Simulation summary

Task: estimate the PBEsol result for a single Mg adatom at a close-packed step of Au(100) (remark: the same calculation in r2SCAN+rVV10 missed its lab check on barriers).
Answer: upper-terrace diffusion barrier (hopping) 0.688 eV, migration barrier along the step bottom, by hopping 0.443 eV, step-down diffusion barrier via the hopping mechanism, relative to the upper-edge site 0.899 eV, ES barrier for descent by hopping, E_saddle(step) − E_saddle(terrace) 0.285 eV, step-descent barrier by exchange, from the upper step edge 0.393 eV and ES barrier for descent by exchange, E_saddle(step) − E_saddle(terrace) -0.221 eV

Task: estimate the RPBE result for a single Mo adatom at an A step (with a square microfacet) of Pd(111) (remark: the same calculation in r2SCAN+rVV10 missed its lab check on barriers; the adatom is metastable, as it's lower once it enters or rearranges the surface; functionals disagree on its spin; the slab's magnetism may be an artefact).
Answer: upper-terrace diffusion barrier (hopping) 0.078 eV, migration barrier along the step bottom, by hopping 0.796 eV, step-down diffusion barrier via the hopping mechanism, relative to the upper-edge site 0.979 eV, ES barrier for descent by hopping, E_saddle(step) − E_saddle(terrace) 0.901 eV, step-descent barrier by exchange, from the upper step edge 0.288 eV and ES barrier for descent by exchange, E_saddle(step) − E_saddle(terrace) 0.210 eV

Q: What does RPBE give for a single Nb adatom at a close-packed step of Mo(110) (remark: the same calculation in r2SCAN+rVV10 missed its lab check on barriers)?
A: The upper-terrace diffusion barrier (hopping) is 0.457 eV, the migration barrier along the step bottom, by hopping is 0.549 eV, the step-down diffusion barrier via the hopping mechanism, relative to the upper-edge site is 1.435 eV, the ES barrier for descent by hopping, E_saddle(step) − E_saddle(terrace) is 1.371 eV, the step-descent barrier by exchange, from the upper step edge is 0.687 eV and the ES barrier for descent by exchange, E_saddle(step) − E_saddle(terrace) is 0.623 eV.

Task: estimate the PBEsol result for one Ti adatom at the A step of Os(0001), the step with a square microfacet (remark: the same calculation in r2SCAN+rVV10 missed its lab check on barriers).
Answer: upper-terrace diffusion barrier (hopping) 0.399 eV, migration barrier along the step bottom, by hopping 0.838 eV, step-down diffusion barrier via the hopping mechanism, relative to the upper-edge site 0.697 eV, ES barrier for descent by hopping, E_saddle(step) − E_saddle(terrace) 0.593 eV, step-descent barrier by exchange, from the upper step edge 1.052 eV and ES barrier for descent by exchange, E_saddle(step) − E_saddle(terrace) 0.948 eV

Task: estimate the r²SCAN+rVV10 result for a single Mo adatom at a B step (with a triangular microfacet) of Zr(0001) (remark: this method missed its lab check on barriers; the adatom is metastable, as it's lower once it enters or rearranges the surface; it may sink or react before it hops; the slab's magnetism may be an artefact).
Answer: upper-terrace diffusion barrier (hopping) 0.265 eV and migration barrier along the step bottom, by hopping 0.226 eV

Q: What does RPBE give for a single Cu adatom at a close-packed step of Pt(100) (remark: the same calculation in r2SCAN+rVV10 missed its lab check on barriers)?
A: The upper-terrace diffusion barrier (hopping) is 0.667 eV, the migration barrier along the step bottom, by hopping is 0.490 eV, the step-down diffusion barrier via the hopping mechanism, relative to the upper-edge site is 0.687 eV, the ES barrier for descent by hopping, E_saddle(step) − E_saddle(terrace) is 0.039 eV, the step-descent barrier by exchange, from the upper step edge is 1.019 eV and the ES barrier for descent by exchange, E_saddle(step) − E_saddle(terrace) is 0.371 eV.

Task: estimate the PBEsol result for a single hafnium adatom at a close-packed step of V(110) (remark: the same calculation in r2SCAN+rVV10 missed its lab check on barriers).
Answer: upper-terrace diffusion barrier (hopping) 0.101 eV, migration barrier along the step bottom, by hopping 0.212 eV, step-down diffusion barrier via the hopping mechanism, relative to the upper-edge site 1.306 eV, ES barrier for descent by hopping, E_saddle(step) − E_saddle(terrace) 1.336 eV, step-descent barrier by exchange, from the upper step edge 0.292 eV and ES barrier for descent by exchange, E_saddle(step) − E_saddle(terrace) 0.322 eV

Task: estimate the PBEsol result for a single In atom adsorbed at the B step edge (triangular microfacet) of Al(111) (remark: the same calculation in r2SCAN+rVV10 missed its lab check on barriers).
Answer: upper-terrace diffusion barrier (hopping) 0.040 eV, migration barrier along the step bottom, by hopping 0.285 eV, step-down diffusion barrier via the hopping mechanism, relative to the upper-edge site 0.158 eV, ES barrier for descent by hopping, E_saddle(step) − E_saddle(terrace) 0.144 eV, step-descent barrier by exchange, from the upper step edge 0.137 eV and ES barrier for descent by exchange, E_saddle(step) − E_saddle(terrace) 0.122 eV